{"formula": "ferroelectric orthorhombic HfO2", "case": "Mn hopping between interstitial positions, path: the lowest for long-range travel along one line, charge +3", "xc": "r²SCAN", "remark": "depends on the cell's size; not checked against measurements", "activation barrier for hopping [eV]": 2.43, "migration volume (positive if pressure raises the barrier) [Å³]": 6.8}
{"formula": "TaC", "sg": "Fm-3m", "case": "Si on C's site, rich limits set by the pure elements or spontaneous vacancies, ignoring other compounds", "xc": "RPBE on r2SCAN geometries", "remark": "not checked against measurements", "Si impurity formation energy in the Ta-rich limit, referenced to bulk Si [eV]": 3.42, "Si impurity formation energy in the C-rich limit, referenced to bulk Si [eV]": 3.83}
{"formula": "reaction Mo((CH3)3CN)(N(CH3)2)* → Mo(N(CH3)2)* + (CH3)3CN* on Mo/N-terminated β-Mo2N(001)", "xc": "rev-vdW-DF2", "remark": "this method puts whole depositions too far uphill; the program warned about an electronic state", "reaction energy at infinite separation of the adsorbed species [eV]": 0.95}
{"formula": "gas-phase reaction Cu(hfac)(cod) → Cu(cod) + hfac", "case": "cod: 1,5-cyclooctadiene, hfac: hexafluoroacetylacetonate", "xc": "optB88-vdW//PBE0-D3(BJ)", "remark": "not checked against measurements", "298 K enthalpy of reaction [kJ mol⁻¹]": 491.2}